Calculated properties

## iridium(IV) oxide in P4_2/mnm, Sn diffusing interstitially
DFT-r2SCAN results
QTAIM charge of Sn in the ground-state configuration: 2.59 e
magnetic moment of the tin atom in the minimum-energy configuration: 0 μ_B
relaxation volume in the lowest-energy state: 18.0 Å³
shortest Sn–O interatomic distance in the most stable configuration: 1.96 Å

## SiI3OCH3 on Si-terminated NbSi2(10-12) with 11.7 O atoms per nm² preadsorbed, 1.53 nm² cell
RPBE//rev-vdW-DF2 results
remark: the same calculation in rev-vdW-DF2 missed its lab check on clean surfaces; the surface itself rearranges; the layer has a lower arrangement that the search missed; may include a further rebuilding of the surface; it binds differently on the clean surface
change in adsorption energy relative to the clean surface (positive = weaker binding): 0.01 eV

## W(NtBu)2(NMe2)2 adsorbed on hydroxylated rutile SnO2(110), with 4.7 terminal OH and 4.7 bridging OH per nm², coverage 0.58 per nm², intact
rev-vdW-DF2//r²SCAN+rVV10 results
remark: not checked against measurements; the gap nearly closes, so it's sensitive to the cell and method; depends on the slab's thickness; at best metastable, as a reacted form is lower in r2SCAN+rVV10
electronic adsorption energy ΔE_ads, exothermic negative: -0.83 eV

## MoBr4* + Si* → MoBr3* + SiBr* on Mo(110) (10.7 Si/nm² precoverage), 1.12 nm² cell
rev-vdW-DF2 results
Mo–Br distance in the transition state, breaking bond: 3.74 Å
transition-state Br–Si distance for the bond being formed: 2.79 Å
imaginary frequency of the transition state (magnitude, rigid slab): 64 cm⁻¹
net charge on the adsorbate at the saddle point (Bader partitioning): -0.94 e
ΔZPE‡ (forward): 0.00 eV

## C–O bond scission in cyclo[C(CH3)(O)CHCHCHCH]* giving (MeCp)* + O* on Rh(100)
optB88-vdW//rev-vdW-DF2 results
remark: not checked against measurements
ΔE_r (each adsorbed species calculated separately): -0.69 eV

## Ga-O bond breaking by HF(aq) plus H3O⁺(aq) in Ga2O3 modeled as a Ga(OH)F(H2O)-OGa(OH)2(H2O) cluster, 3 further explicit waters, etchant at 1 mol/L, its parts already together, a path on which the metal first binds the new group
ωB97M-V/SMD//B3LYP-D4 results
remark: this method missed its lab check; the metal has fewer neighbors than in many solids, so may react far more easily than its film; the metal may hold too few waters; ωB97M-V's barriers on metals are below measured ones; forms with a further bridge, which can be much lower, were left out
ΔG‡ component at 25 °C from the electronic energy in vacuum: 92.1 kJ mol⁻¹
continuum solvation correction ΔΔG_solv to the free-energy barrier at 25 °C: -44.1 kJ mol⁻¹
zero-point component ΔE_ZPE of the Gibbs activation energy at 25 °C: -10.6 kJ mol⁻¹
thermal enthalpy contribution to the Gibbs free energy of activation at 25 °C: -1.2 kJ mol⁻¹
entropic contribution (−TΔS‡) to the Gibbs free energy of activation at 25 °C: 1.1 kJ mol⁻¹

## WC in P-6m2, N migration by the interstitial mechanism, at rest N takes a site of C and pushes that atom out
RPBE on rescaled r²SCAN geometries results
remark: not checked against measurements; a lower path may have been missed
migration barrier for 3D diffusion without ZPE correction: 2.44 eV
ZPE-corrected 3D migration barrier (ZPE from r2SCAN): 2.37 eV

## amorphous In-Ga-Zn oxide (In:Ga:Zn = 3:2:1), In atom (neighbours O at 2.13, 2.15, 2.16, 2.20 and 2.22 Å; H at 1.88 Å; nearest metal Ga at 3.08 Å; 1.88 Å from the defect) at an O vacancy holding two H (charge +2; as one H on metal and a hydroxyl; the missing O was bonded to 2 In and 1 Ga; nearest metals In at 2.0 Å, In at 2.1 Å, Ga at 2.8 Å, Ga at 3.0 Å and Ga at 3.4 Å)
HSE06 on r²SCAN geometries results
remark: such values missed their lab check, which had only other elements; a learned potential made the glass; the sign means little, as η is near 1
indium-115 quadrupolar coupling C_Q: 118 MHz
electric field gradient asymmetry parameter: 0.95

## NiCp(NO) adsorbed on Ni-terminated δ-Ni2Si(100) (axes b < a < c) precovered with 2.9 N(CH3)2 per nm², 1.05 nm² cell
rev-vdW-DF2 results
remark: the layer rearranges into a higher form than its reference, and a lower one may exist; an adsorbate's ring lies on the surface, and has nearly left its metal
closest Ni(ads)–Si(surf) contact: 2.30 Å
shortest Ni-Ni bond length at the adsorbate/surface interface: 2.54 Å
closest C(ads)–Ni(surf) contact: 2.10 Å
closest N(ads)–Ni(surf) contact: 1.83 Å
largest C-C bond length inside the adsorbate: 1.48 Å
intramolecular Ni–C bond length of the adsorbed species: 2.02 Å

## RuCl2(CO)3(a) → RuCl2(CO)2(a) + CO(a) on Al-terminated RuAl(100) with 5.6 adsorbed CH3 per nm², 1.07 nm² cell
harmonic transition-state theory on optB88-vdW//rev-vdW-DF2 results
remark: the same calculation in rev-vdW-DF2 missed its lab check on clean surfaces' barriers; the layer rearranges into a higher form than its reference, and a lower one may exist; any barrier to entering the layer is left out; may be too fast, as any rise to the separated fragments isn't counted
common logarithm of the reaction probability per surface collision from the gas phase at 300 °C, layer blocking not included: 0.0

## tetragonal (P42/nmc) HfO2 with Y on 12.5% of the cation sites and compensating vacancies on 3.12% of the O sites, with the dopants filling adjacent cation planes in turn, normal to the polar phase's b axis, stress-free, Hf28Y4O62 cell
DFT-HSE06 results
remark: not checked against measurements; the tetragonal cell is distorted, and is tetragonal only on average
direction-averaged optical permittivity: 4.32

## HfSiO4 in I41/amd, P on Si's site next to a vacancy of Hf, charge -3, C2v symmetry, local vibrational mode: the highest of 2
HSE06 at r²SCAN's lattice results
remark: its lab check passed, but had no case like this
harmonic wavenumber: 1216 cm⁻¹

## monoclinic gallium sesquioxide, Va_O-Be_Ga pair, charge 0, spin 1/2, on the Ga site with 4 O at a mean 1.84 Å and the O site with 3 Ga at a mean 1.91 Å, about Cs symmetry, nucleus: O with 3 Ga at 1.83 to 1.93 Å, 1.93 Å from the atom with the most spin, mean of 2 alike
DFT-HSE06 results
remark: this charge is never the stable one
smallest-magnitude principal value of the ¹⁷O hyperfine tensor: -54.3 MHz
intermediate-magnitude principal value of the ¹⁷O hyperfine tensor: -54.3 MHz
¹⁷O HFC principal value A_ii (greatest in magnitude): -64.4 MHz
core-polarisation term of the isotropic ¹⁷O HFCC: 1.52 MHz

## bare CoSi2(111), ending in a Si-Co-Si trilayer, ordered monolayer of the amine C8H19N (R-NH2 → RNH2*, R = octyl), 3.28 molecules per nm², 2 per cell
rev-vdW-DF2 results
remark: not checked against measurements
reaction energy per molecule relative to the uncoated surface and gas-phase molecules (negative = favorable): -1.43 eV
ΔE_rxn per unit area (vs uncoated surface + gas, negative if exothermic): -4.7 eV/nm²
substrate work function before coating: 5.32 eV

## bixbyite In2O3 in Ia-3, Bi on In's site, charge +1, spin 1/2, on the In site with 6 O at a mean 2.19 Å, about C2 symmetry, nucleus: In with 6 O at 2.11 to 2.26 Å, 3.44 Å from the atom with the most spin, mean of 2 alike
DFT-HSE06 results
remark: the isotropic part lacks core polarization
¹¹⁵In HFC tensor principal value closest to zero: -14.4 MHz
principal ¹¹⁵In hyperfine coupling constant of intermediate magnitude: -14.9 MHz
largest-magnitude principal component of the indium-115 hyperfine interaction: -15.8 MHz

## amorphous GaZnO_x (Ga/Zn = 5/1), O atom (bonded to 3 Ga; 2.39 Å from the defect) at an O vacancy holding two H (charge 0; as two H on metals; the missing O was bonded to 2 Ga and 1 Zn; nearest metals Ga at 1.7 Å, Ga at 1.9 Å, Zn at 2.0 Å, Ga at 3.0 Å and Ga at 3.2 Å)
DFT-r2SCAN results
remark: such values missed their lab check; a learned potential made the glass
oxygen-17 quadrupolar coupling C_Q: 6.23 MHz
electric field gradient asymmetry parameter: 0.12